Computed values

| Formula | Case | Theory | Remark | Lowest segregation energy, referenced to an interstitial site in bulk Ru (negative values favour segregation) [eV] |
|---|---|---|---|---|
| B at the coincidence-site interface formed by Ru(0001) and wurtzite-type AlN(000-1) with N termination | 1 solute per 0.76 nm², 4:3 surface unit cell match, twist angle 30°, AlN strain 0.5% and 0.5% | DFT (PBEsol) | not checked against measurements; an idealized interface, with no sites tried inside the AlN | -0.72 |
| C at the coincidence boundary between Ru (0001) and TiN (001) | 1 solute per 1.01 nm², 16:11 surface unit cell match, twist angle 4.3°, TiN strain 3.1% and -0.2% | DFT (PBEsol) | not checked against measurements; an idealized interface, with no sites tried inside the TiN | -1.09 |